Within PBEsol on HSE06 geometries, Si on N's site next to interstitial H in beta-Si3N4 in P63/m (charge +1, spin 1/2, on the N site with 3 Si at a mean 1.74 Å, about Cs symmetry, nucleus: N with 3 Si at 1.72 to 1.75 Å, 2.9 Å from the atom with the most spin, mean of 2 alike) (remark: this charge is never the stable one) is found to have an isotropic ¹⁴N hyperfine coupling a of 6.58 MHz, an axial ¹⁴N hyperfine coupling b (A∥ = a + 2b) of 1.46 MHz, a quadrupole coupling eQVzz/h of ¹⁴N of -2.29 MHz and a net spin on the atom (in its Voronoi cell) of 0.029 electrons.